Calculations on antimony cluster containing 4 atoms, supported on rhodium(111) (most stable isomer lying flat on the surface) with PBEsol yield a smallest Sb-Sb separation within the cluster of 3.15 Å, a shortest distance to a surface Rh atom of 2.53 Å, a Bader charge transfer from the cluster to the support (positive when the cluster loses electrons) of 1.62 e, a sum of the Hirshfeld spin moments of the cluster atoms of 0.0 μB and a cluster adhesion energy referenced to the unrelaxed gas-phase cluster in its supported shape (positive means bound) of 15.32 eV.

Calculations on Sb_4/1T-SnS2 (monolayer) (most favorable stacked or standing-up configuration) with r²SCAN+rVV10 yield a smallest Sb-Sb separation within the cluster of 2.82 Å, a shortest distance to a surface S atom of 3.78 Å, a Bader charge transfer from the cluster to the support (positive when the cluster loses electrons) of 0.12 e, a sum of the Hirshfeld spin moments of the cluster atoms of 0.0 μB and a cluster adhesion energy referenced to the unrelaxed gas-phase cluster in its supported shape (positive means bound) of 0.49 eV.